Calculated properties

monoclinic PtSSe (C2/m) by rVV10 -> heat of formation -0.40 eV atom⁻¹
orthorhombic gersdorffite (NiAsS) by DFT-HSE06 (remark: doubtful: it includes the strain energy of another functional's geometry) -> heat of formation -0.35 eV atom⁻¹
rhombohedral LiSc2BiO6 (R3) by AM05 (remark: doubtful: it includes the strain energy of another functional's geometry) -> heat of formation -2.30 eV atom⁻¹
monoclinic Ga6Al4As5P3Sb2 (C2) by DFT-PBEsol -> heat of formation -0.31 eV atom⁻¹
orthorhombic CaMg3La2Pt4 (C222) by DFT-HSE06 (remark: doubtful: it includes the strain energy of another functional's geometry) -> heat of formation -0.93 eV atom⁻¹
BaSrBi2Cu2S6 (Amm2) by DFT-PBEsol -> heat of formation -0.96 eV atom⁻¹
Au2Ag (Pnma) by DFT-PBEsol -> heat of formation -0.05 eV atom⁻¹
tetragonal Ti4TaV3N4 (I4mm) by DFT-r2SCAN -> heat of formation -1.32 eV atom⁻¹
Sr2TiSnO6 (Fm-3m) by DFT-PBEsol -> heat of formation -2.80 eV atom⁻¹
orthorhombic TaNbNi (Fddd) by DFT-r2SCAN -> heat of formation -0.19 eV atom⁻¹
Ba3CaSr4Cd8 (R3m) by SOGGA11 (remark: doubtful: it includes the strain energy of another functional's geometry) -> heat of formation -0.24 eV atom⁻¹
orthorhombic RuB (Immm) by r2SCAN+SOC -> heat of formation -0.35 eV atom⁻¹
rhombohedral W5Mo3 (R32) by r2SCAN+SOC (remark: doubtful: it includes the strain energy of another functional's geometry) -> heat of formation 0.10 eV atom⁻¹
AuSb2S2 (P21/m) by DFT-HSE06 (remark: doubtful: it includes the strain energy of another functional's geometry) -> heat of formation -0.09 eV atom⁻¹
orthorhombic WVS4 (Pmma) by rev-vdW-DF2 -> heat of formation -0.99 eV atom⁻¹
triclinic CuAgHgSnS2Se2 (P1) by DFT-r2SCAN -> heat of formation -0.31 eV atom⁻¹
orthorhombic V3Mo2Sn (Cmmm) by DFT-r2SCAN -> heat of formation -0.08 eV atom⁻¹
tetragonal MgCu2GeTe4 (I-42m) by DFT-HSE06 -> heat of formation -0.41 eV atom⁻¹
triclinic LiCN4H2O (P-1) by rVV10 -> heat of formation -0.47 eV atom⁻¹
orthorhombic Ba3Pd2Ga2 (Immm) by r2SCAN+SOC (remark: doubtful: it includes the strain energy of another functional's geometry) -> heat of formation -0.57 eV atom⁻¹
tetragonal LaRh2P2 (P4/nmm) by r2SCAN+SOC -> heat of formation -1.23 eV atom⁻¹
orthorhombic MgZn2Se2Te (Imm2) by PET-OMat-S (machine-learned potential) -> heat of formation -0.76 eV atom⁻¹
triclinic Ag4Hg2Ge2Te3SSe4 (P1) by PET-OMat-S+D3(BJ) (machine-learned potential) -> heat of formation -0.11 eV atom⁻¹
Zn4Se3Te (I-42m) by SevenNet-l3i5 (machine-learned potential) -> heat of formation -0.65 eV atom⁻¹